Calculated properties

Formula & Symmetry & Case & Functional & Remark & Calculated VBM–CBM gap [eV] \\
\hline
clinopyroxene NaScGe₂O₆ & - & - & TASK & - & 5.68 \\
YHg & Pm$\bar{3}$m, cubic & - & r2SCAN+rVV10 & - & 0.00 \\
SnGeO$_4$ & I4$_1$md, tetragonal & - & HSE06 & - & 3.06 \\
Ga$_2$GeS & I$\bar{4}$2d, tetragonal & start: r²SCAN & GW (G₀W₀@r2SCAN) & - & 1.80 \\
BaO$_3$ & Aea2, orthorhombic & - & HSE06 & - & 4.49 \\
La$_3$NdHf$_4$O$_{14}$ & R$\bar{3}$m, rhombohedral & - & DD-RSH-CAM & 4f levels left out & 7.06 \\
Sb$_3$O$_2$S$_3$ & I4/mmm, tetragonal & - & HSE06 & - & 0.43 \\
Ge$_5$TeSe$_4$ & Cm, monoclinic & - & G0W0 with spin-orbit coupling & - & 0.58 \\